Simulation summary

Cu2HgSiS4 in Pmn21 by r2SCAN meta-GGA -> thermal-expansion term (dE_g/dT)_TE at 300 K -0.10 meV/K, lattice expansion contribution to the zero-point renormalization of the band gap -23 meV, thermal expansion contribution to the band gap renormalization at 300 K (including zero-point expansion) -42 meV
CoLaTeO₆ in P312 by r2SCAN and r2SCAN+U (remark: signs depend on the cell's orientation) -> r22 (electronic contribution) -0.73 pm/V, r41 (electronic contribution) 0.00 pm/V
PbMgNa₂ in P6₃/mmc by r2SCAN meta-GGA -> average on-site IFC (Na) 24 N/m, average on-site IFC (Mg) 52 N/m, average on-site IFC (Pb) 63 N/m
Na₂S·5H₂O in Cmcm by r2SCAN+rVV10 -> vibrational free energy F_vib at T = 50 K 194 meV/atom, vibrational free energy F_vib at T = 100 K 192 meV/atom, vibrational free energy F_vib at T = 200 K 185 meV/atom, vibrational free energy F_vib at T = 298 K 172 meV/atom, vibrational free energy F_vib at T = 600 K 106 meV/atom, vibrational free energy F_vib at T = 1000 K -22 meV/atom